* amorphous HfO2 with 6.7 OH per nm², C atom (bonded to 3 H and N) of intact adsorbed MeNH2, coverage 0.84 per nm²: r2SCAN ΔSCF on r2SCAN+rVV10 geometries (remark: not checked against measurements; one small patch, and a learned potential made the glass) core-level C 1s binding-energy shift (relative to C bonded to 3 H and N in gaseous MeNH2) -0.78 eV, initial-state part of the C 1s shift (relative to C bonded to 3 H and N in gaseous MeNH2) 0.74 eV, final-state (screening) part of the C 1s shift (relative to C bonded to 3 H and N in gaseous MeNH2) -1.52 eV
* α-cristobalite SiO2(101) with 4.9 single silanols per nm², C atom (in C9H24N3Zr; bonded to 3 H and N; 3.9 Å above the adsorbate-free surface's top heavy atom; one of 2 alike) of the adsorbed product of the step O-H* + Zr(NEtMe)4 → O-Zr(NEtMe)3* + HNEtMe, coverage 0.61 per nm²: r2SCAN ΔSCF on r2SCAN+rVV10 geometries (remark: not checked against measurements; the product may have lower forms) C 1s BE shift relative to the average over 4 C atoms with 3 H and one N neighbor in free Zr(NEtMe)4 molecules -0.11 eV, initial-state part of the C 1s shift (relative to C bonded to 3 H and N in gaseous Zr(NEtMe)4, a mean over 4 such atoms) 0.31 eV, final-state (screening) part of the C 1s shift (relative to C bonded to 3 H and N in gaseous Zr(NEtMe)4, a mean over 4 such atoms) -0.42 eV
* bare GaAs(110) surface, C atom (bonded to 2 F and C, and to As of the surface) of intact adsorbed hexafluorobutadiene, coverage 0.74 per nm²: HSE06 ΔSCF on r2SCAN+rVV10 geometries (remark: not checked against measurements) C 1s binding energy shift relative to C bonded to 2 F and C in gas-phase C₄F₆ -2.04 eV
* hydroxylated (001) face of anatase-phase TiO₂ bearing 4.7 terminal OH groups per square nanometer, C atom (bonded to 3 H and Al; one of 2 alike) of intact adsorbed AlMe2Cl, coverage 0.78 per nm²: PBEsol ΔSCF on r2SCAN+rVV10 geometries (remark: not checked against measurements; the real surface's full reconstruction is left out; at best metastable, as a reacted form is lower) ΔEB(C 1s) relative to gaseous Me2AlCl (reference C bound to 3 H and Al) -1.54 eV
* 4H-SiC/SiO₂ heterostructure formed on the polar faces, C atom (bonded to 1 H at 1.09 Å, 1 C at 1.70 Å and 2 Si at 1.86 to 1.87 Å; 3.8 Å from the defect's centre; 0.1 Å into the amorphous SiO2 from the interface at the Si face (0001) of 4H-SiC) at an O vacancy (charge +2; 2.7 Å into the amorphous SiO2 from the interface at the Si face (0001) of 4H-SiC) in a stack: HSE06 ΔSCF (remark: atoms' shifts narrowly missed their lab check; one small model of the interface; not converged with the cell's size) ΔEB(C 1s) relative to the same atom in the defect-free system 2.43 eV
* fluorinated w-ZnO(101̄0), 11.9 F nm⁻², C atom (bonded to H and 2 C) of intact adsorbed acetylacetone (enol), coverage 0.75 per nm²: PBEsol ΔSCF on r2SCAN+rVV10 geometries (remark: not checked against measurements; the surface is metastable, as it has a lower form; at best metastable, as a reacted form is lower; a bond of the surface opens) C 1s CLS vs. gaseous acetylacetone (C site bonded to H and 2 C) 0.92 eV
* hydroxylated monoclinic ZrO₂(1̄11) surface (4.5 bridging OH/nm²), C atom (bonded to 2 H and 2 C; one of 2 alike) of intact adsorbed BuOH, coverage 0.75 per nm²: r2SCAN ΔSCF on r2SCAN+rVV10 geometries (remark: not checked against measurements; a bond of the surface opens) core-level C 1s binding-energy shift (relative to C bonded to 2 H and 2 C in gaseous BuOH, a mean over 2 such atoms) -0.49 eV, initial-state part of the C 1s shift (relative to C bonded to 2 H and 2 C in gaseous BuOH, a mean over 2 such atoms) 0.58 eV, final-state (screening) part of the C 1s shift (relative to C bonded to 2 H and 2 C in gaseous BuOH, a mean over 2 such atoms) -1.07 eV
* (2×2)-O_fcc/Ir(111) at θ_O = 0.25, C atom (in C10H28N5Ta; bonded to 3 H and N; one of 9 alike) of reacted Ta(NMe2)5 (split into C10H28N5Ta (on Ir and O) and 2 × H (on Ir)), coverage 0.98 per nm²: r2SCAN ΔSCF on r2SCAN+rVV10 geometries (remark: not checked against measurements; other products may be lower) C 1s BE shift (adsorbate-free surface WF added, ref. C bonded to 3 H and N in PDMAT gas) 0.61 eV
* adsorbate-free Cu(111), C atom (bonded to 3 H and C; 3.5 Å above the adsorbate-free surface's top heavy atom; one of 2 alike) of intact adsorbed dicobalt hexacarbonyl tert-butylacetylene, coverage 0.67 per nm²: RPBE ΔSCF on r2SCAN+rVV10 geometries (remark: not checked against measurements; partly dissociated, with a bond stretched by over 18%) core-level C 1s binding-energy shift (relative to C bonded to 3 H and C in gaseous CCTBA, after adding the adsorbate-free surface's work function) -1.75 eV
* β-Si₃N₄(0001) surface with 6.0 OH and 6.0 NH groups per nm², C atom (bonded to 2 H, C and Al; C-C 1.54 Å, C-Al 1.97 Å; one of 2 alike) of intact adsorbed AlEt3, coverage 0.67 per nm²: HSE06 ΔSCF on r2SCAN+rVV10 geometries (remark: not checked against measurements; the surface is metastable, as it has a lower form) XPS chemical shift of C 1s with respect to C bound to 2 H, C and Al in gaseous triethylaluminium -1.19 eV
* adsorbate-free Pd(111), C atom (bonded to 3 H and N; one of 4 alike) of intact adsorbed SiMe2(NMe2)2, coverage 0.95 per nm²: r2SCAN ΔSCF on r2SCAN+rVV10 geometries (remark: not checked against measurements) work-function-corrected C 1s BE shift (adsorbate-free surface Φ added) relative to C bonded to 3 H and N in gas-phase Me2Si(NMe2)2 -0.29 eV, initial-state part of the C 1s shift (relative to C bonded to 3 H and N in gaseous SiMe2(NMe2)2, after adding the adsorbate-free surface's work function) 2.06 eV, final-state (screening) part of the C 1s shift (relative to C bonded to 3 H and N in gaseous SiMe2(NMe2)2, after adding the adsorbate-free surface's work function) -2.35 eV
* (2×2)-O/Ru(0001) (0.25 ML, hcp hollow), C atom (bonded to 3 C and Ru; one of 3 alike) of intact adsorbed (2,4-dimethylpentadienyl)(ethylcyclopentadienyl)ruthenium, coverage 0.99 per nm²: r2SCAN ΔSCF on r2SCAN+rVV10 geometries (remark: not checked against measurements) core-level C 1s binding-energy shift (relative to C bonded to 3 C and Ru in gaseous Ru(EtCp)(dmpd), a mean over 3 such atoms, after adding the adsorbate-free surface's work function) 0.36 eV, initial-state part of the C 1s shift (relative to C bonded to 3 C and Ru in gaseous Ru(EtCp)(dmpd), a mean over 3 such atoms, after adding the adsorbate-free surface's work function) 1.99 eV, final-state (screening) part of the C 1s shift (relative to C bonded to 3 C and Ru in gaseous Ru(EtCp)(dmpd), a mean over 3 such atoms, after adding the adsorbate-free surface's work function) -1.63 eV
* hydroxylated α-Al₂O₃(0001) surface with 15.3 bridging OH groups per nm², C atom (bonded to 3 H and C; one of 6 alike) of intact adsorbed Al(OiPr)3, coverage 0.73 per nm²: HSE06 ΔSCF on r2SCAN+rVV10 geometries (remark: not checked against measurements) core-level C 1s binding-energy shift (relative to C bonded to 3 H and C in gaseous Al(OiPr)3) -1.07 eV
* adsorbate-free W(110), C atom (bonded to 3 H and Pt; one of 2 alike) of intact adsorbed Pt(MeCp)Me3, coverage 0.88 per nm²: PBEsol ΔSCF on r2SCAN+rVV10 geometries (remark: not checked against measurements; partly dissociated, with a bond stretched by over 18%; at best metastable, as a reacted form is lower) C 1s binding energy plus the adsorbate-free surface's work function, minus the 1s binding energy of C bonded to 3 H and Pt in gas-phase Pt(MeCp)Me3 -1.23 eV
* NiSi(010) (clean surface, Pnma indexing, b = shortest axis), C atom (bonded to 3 H and N; one of 4 alike) of intact adsorbed Zr(NEtMe)4, coverage 0.44 per nm²: PBEsol ΔSCF on r2SCAN+rVV10 geometries (remark: not checked against measurements; the thin slab distorts; the surface is metastable, as it has a lower form; partly dissociated, with a bond stretched by over 18%) core-level C 1s binding-energy shift (relative to C bonded to 3 H and N in gaseous Zr(NEtMe)4, a mean over 4 such atoms, after adding the adsorbate-free surface's work function) -0.75 eV
* OH-terminated bixbyite In₂O₃(111) with a bridging OH density of 3.4 nm⁻², C atom (in C5HF6O2; bonded to O and 2 C; one of 2 alike) of reacted hexafluoroacetylacetone (enol) (split into C5HF6O2 (on In) and H (on O)), coverage 0.56 per nm²: PBEsol ΔSCF on r2SCAN+rVV10 geometries (remark: not checked against measurements; other products may be lower; less sure, as electrons probably drifted into a level that the hole pulls down) core-level C 1s binding-energy shift (relative to C bonded to O and 2 C in gaseous Hhfac, a mean over 2 such atoms) -2.66 eV
* clean Si(111)(2×2), adatom–rest-atom model, C atom (in C2H4O2; bonded to 2 O and C, and to Si of the surface) of reacted acetic acid (inserted into a surface Si-Si bond), coverage 0.65 per nm²: PBEsol ΔSCF on r2SCAN+rVV10 geometries (remark: not checked against measurements; the real surface's full reconstruction is left out; other products may be lower) C 1s binding energy shift relative to C bonded to 2 O and C in gas-phase AcOH -3.42 eV
* clean (100) surface of germanium with p(2×2) ordering of buckled dimers, C atom (bonded to H, 2 C and Mg; C-C 1.37 to 1.45 Å, C-Mg 2.52 Å; one of 2 alike) of intact adsorbed MgCp2, coverage 0.78 per nm²: HSE06 ΔSCF on r2SCAN+rVV10 geometries (remark: not checked against measurements; partly dissociated, with a bond stretched by over 18%; less sure, as electrons probably drifted into a level that the hole pulls down) C 1s BE shift from Cp2Mg vapor (reference atom: C bonded to H, 2 C and Mg) -0.79 eV
* 4H-SiC, Cᵢ–Ga_Si center, 4H polytype, charge +1, on the Si site with 4 C at 1.89 to 1.90 Å and the C site with 4 Si at 1.89 Å, atom: C with 1 C at 1.25 Å, 1 Si at 1.80 Å and 1 Ga at 2.07 Å, part of the defect: r2SCAN ΔSCF (remark: such values missed their lab check; less sure, as charge may have moved towards the hole) C 1s core-level shift with respect to the site-averaged pristine bulk value 1.96 eV, screening contribution to the C 1s binding-energy shift vs. the carbon site average in the pristine crystal -0.48 eV
* Si₀.₅Ge₀.₅(100)-(2×1) with the dangling bond of every dimer atom saturated by one Cl, C atom (in CH3; bonded to 3 H, and to Si of the surface) of reacted AlMe2Cl (split into CH3AlCl2 (with Cl from the slab, on Cl) and CH3 (on Si)), coverage 0.82 per nm²: HSE06 ΔSCF on r2SCAN+rVV10 geometries (remark: not checked against measurements; one random arrangement of the alloy; other products may be lower) ΔEB(C 1s) relative to gaseous Me2AlCl (reference C bound to 3 H and Al) -0.92 eV
* Mo(110), with half a layer of O in threefold hollows (2×1), C atom (bonded to H, 2 C and Hf; one of 10 alike) of intact adsorbed HfCp2Cl2, coverage 0.89 per nm²: r2SCAN ΔSCF on r2SCAN+rVV10 geometries (remark: not checked against measurements; the hole is probably overscreened in this small cell) core-level C 1s binding-energy shift (relative to C bonded to H, 2 C and Hf in gaseous HfCp2Cl2, after adding the adsorbate-free surface's work function) -0.23 eV, final-state (screening) part of the C 1s shift (relative to C bonded to H, 2 C and Hf in gaseous HfCp2Cl2, after adding the adsorbate-free surface's work function) -1.45 eV
* adsorbate-free Au(111), C atom (in CH3; bonded to 3 H, and to Au of the surface) of the adsorbed product of the step AlMe3 → AlMe2* + Me*, coverage 0.86 per nm²: RPBE ΔSCF on r2SCAN+rVV10 geometries (remark: not checked against measurements; the real surface's full reconstruction is left out; the product may have lower forms) vacuum-referenced C 1s BE shift (adsorbate-free substrate's work function added) from the vapor-phase AlMe3 value for C with bonds to 3 H and Al -1.60 eV
* adsorbate-free Ta(110), C atom (bonded to 3 H and Si; one of 5 alike) of intact adsorbed SiMe3(NHSiMe3), coverage 0.81 per nm²: r2SCAN ΔSCF on r2SCAN+rVV10 geometries (remark: not checked against measurements; the hole is probably overscreened in this small cell; a charge-transfer final state, so the main line may lie higher) core-level C 1s binding-energy shift (relative to C bonded to 3 H and Si in gaseous SiMe3(NHSiMe3), after adding the adsorbate-free surface's work function) 0.47 eV, final-state (screening) part of the C 1s shift (relative to C bonded to 3 H and Si in gaseous SiMe3(NHSiMe3), after adding the adsorbate-free surface's work function) -1.40 eV
* adsorbate-free Pt(111), C atom (in C2H6N; bonded to 3 H and N; one of 2 alike) of the adsorbed product of the step Ti(NMe2)4 → Ti(NMe2)3* + NMe2*, coverage 0.94 per nm²: r2SCAN ΔSCF on r2SCAN+rVV10 geometries (remark: not checked against measurements; the program warned about the relaxation's electronic state; the product may have lower forms) core-level C 1s binding-energy shift (relative to C bonded to 3 H and N in gaseous Ti(NMe2)4, a mean over 8 such atoms, after adding the adsorbate-free surface's work function) -0.04 eV, initial-state part of the C 1s shift (relative to C bonded to 3 H and N in gaseous Ti(NMe2)4, a mean over 8 such atoms, after adding the adsorbate-free surface's work function) 2.28 eV, final-state (screening) part of the C 1s shift (relative to C bonded to 3 H and N in gaseous Ti(NMe2)4, a mean over 8 such atoms, after adding the adsorbate-free surface's work function) -2.32 eV
* clean, symmetrically dimerized (2×1) diamond(100) surface, C atom (in CH3O; bonded to 3 H and O) of reacted MeOH (split into CH3O (on C) and H (on C)), coverage 0.99 per nm²: r2SCAN ΔSCF on r2SCAN+rVV10 geometries (remark: not checked against measurements; other products may be lower) C 1s XPS chemical shift from C bound to 3 H and one O in gaseous methanol -0.81 eV, initial-state part of the C 1s shift (relative to C bonded to 3 H and O in gaseous MeOH) 1.03 eV, final-state (screening) part of the C 1s shift (relative to C bonded to 3 H and O in gaseous MeOH) -1.84 eV
* bare Co(0001), C atom (bonded to O and Ru, and to 2 Co of the surface) of intact adsorbed tricarbonyl(1,3-cyclohexadiene)ruthenium, coverage 1.19 per nm²: PBEsol ΔSCF on r2SCAN+rVV10 geometries (remark: not checked against measurements) core-level C 1s binding-energy shift (relative to C bonded to O and Ru in gaseous Ru(chd)(CO)3, after adding the adsorbate-free surface's work function) -2.33 eV
* hydroxylated hexagonal La₂O₃(0001) (10.0 OH/nm²), C atom (bonded to N and 2 C) of intact adsorbed aniline, coverage 0.83 per nm²: PBEsol ΔSCF on r2SCAN+rVV10 geometries (remark: not checked against measurements; one of several forms of this termination; the surface is metastable, as it has a lower form; a bond of the surface opens; a little less sure, as it converged slowly) C 1s XPS chemical shift with respect to aniline in the gas phase (C bonded to N and 2 C) -1.11 eV